Simulation summary

Within r2SCAN+rVV10, BaAuAs [P63/mmc, no. 194] is found to have a 400–700 nm absorption cross section per volume of a sphere in water in the small-particle limit of 13 μm²/μm³ and a 700–1350 nm absorption cross section per volume of a sphere in water in the small-particle limit of 2.9 μm²/μm³.
Within r2SCAN+rVV10, (NH4)2SrFe(CN)6·2H2O [C2/c] is found to have a 2p orbital population per N atom (occupied states) of 3.9, a N 2p-band center vs. VBM (occupied states) of -4.69 eV, a 1s orbital population per H atom (occupied states) of 0.4 and a H 1s-band center vs. VBM (occupied states) of -8.53 eV.
CaCoAgGe [P4/nmm, no. 129] was studied in r²SCAN, where its maximum local spin magnetic moment μ_spin within a sphere equals 0.31 μ_B.
CsNpF8 [P4/nmm, no. 129] was studied in r2SCAN shifted to the HSE06 gap + SOC, where its photon energy at which the direct absorption coefficient reaches 1 μm⁻¹ equals 2.76 eV, its calculated absorption onset relative to the band gap equals 0.04 eV, its photon energy at which the direct absorption coefficient reaches 10 μm⁻¹ equals 3.26 eV, its α at 589 nm (direct transitions only) equals 0.00 per μm and its ideal PCE at 0.5 μm absorber thickness (direct transitions only) equals 7.5 %.
Within r2SCAN+U+rVV10 shifted to the HSE06 gap, Li2TlMnBr6 [R-3, no. 148] is found to have a n(E ⊥ c) at 589 nm of 1.87 and a refractive index at 589 nm for light polarized along c of 1.34.
RhPt6Ag [P4/mmm, no. 123] was studied in r²SCAN, where its on-site magnetic moment m_Rh equals 1.20 μ_B.
ScHfRu2 [P4/mmm, no. 123] was studied in r²SCAN, where its Im ε_inter at ħω = 3 eV equals 14 and its Im ε_inter at ħω = 5 eV equals 15.
pyrite-type CdS2 [Pa-3, no. 205] was studied in r²SCAN, where its distance to the convex hull equals 51 meV atom⁻¹, its E_coh per atom equals 2.82 eV atom⁻¹ and its density ρ equals 4.59 g/cm3.
Within r²SCAN, Sc3Pd4Cu [R-3m, no. 166] is found to have a 400–700 nm absorption cross section per volume of a sphere in water in the small-particle limit of 24 μm²/μm³ and a 700–1350 nm absorption cross section per volume of a sphere in water in the small-particle limit of 7.9 μm²/μm³.
Within r²SCAN, SrAgAsO4 [Cmcm, no. 63] is found to have a stiffness matrix element C44 of 14.9 GPa, a stiffness matrix element C55 of 37.9 GPa and a stiffness matrix element C66 of 11.6 GPa.
Hf2FeSb [P21/m] was studied in r²SCAN, where its stiffness matrix element C11 equals 217 GPa, its stiffness matrix element C12 equals 72.2 GPa, its stiffness matrix element C13 equals 81.2 GPa, its stiffness matrix element C22 equals 157 GPa, its stiffness matrix element C23 equals 116 GPa and its stiffness matrix element C33 equals 174 GPa.
Within r²SCAN, NaMnHfS4 [Cm] is found to have a mean Na Bader volume of 10.0 Å^3, a mean Mn Bader volume of 10.2 Å^3, a mean Hf Bader volume of 12.0 Å^3 and a mean S Bader volume of 29.7 Å^3.